{"compound": "AcMoN3", "space_group": "C2/c", "method": "r2SCAN", "n(Ac 6d) per atom summed over filled states": 1.3, "DOS-weighted average of E − E_VBM over occupied Ac 6d states [eV]": -2.26, "n(Ac 5f) per atom summed over filled states": 0.5, "DOS-weighted average of E − E_VBM over occupied Ac 5f states [eV]": -1.71, "n(Mo 4d) per atom summed over filled states": 4.0, "DOS-weighted average of E − E_VBM over occupied Mo 4d states [eV]": -3.35}
{"compound": "tetragonal MoCu4", "space_group": "No. 139", "method": "r2SCAN", "λ at the reflectance dip [nm]": 480, "R_min at the reflectivity dip [%]": 55}
{"compound": "monoclinic YP7", "space_group": "No. 14", "method": "r2SCAN", "valence-band hole effective mass at an angle of 7° to c [m_0]": 0.50, "effective mass of holes at 7° to the bc-plane normal [m_0]": 0.85, "m_h* (∥ b) [m_0]": 2.4}
{"compound": "monoclinic YZrCu", "space_group": "No. 12", "method": "r2SCAN", "imaginary part of the dielectric constant due to interband transitions at 0.5 eV": 64, "imaginary part of the dielectric constant due to interband transitions at 0.75 eV": 49, "imaginary part of the dielectric constant due to interband transitions at 1 eV": 40, "imaginary part of the dielectric constant due to interband transitions at 1.25 eV": 40, "imaginary part of the dielectric constant due to interband transitions at 1.5 eV": 35, "imaginary part of the dielectric constant due to interband transitions at 2 eV": 21}
{"compound": "tetragonal ZrSnTe", "space_group": "No. 129", "method": "r2SCAN", "DOS(E_F) [per eV per atom]": 0.22}
{"compound": "orthorhombic Nd3MoO7", "space_group": "No. 19", "method": "r²SCAN+U", "average Bader charge of Nd [e]": 2.21, "average Bader charge of Mo [e]": 2.65, "average Bader charge of O [e]": -1.33}
{"compound": "trigonal LaAg8In3", "space_group": "No. 156", "method": "r2SCAN", "mean La Bader volume [Å^3]": 22.2, "mean Ag Bader volume [Å^3]": 19.4, "mean In Bader volume [Å^3]": 23.5}
{"compound": "monoclinic C11H18F3NO3", "space_group": "No. 11", "method": "HSE06", "computed minimum vertical gap between the valence and conduction bands [eV]": 5.54, "computed energy gap including spin-orbit interaction [eV]": 5.54}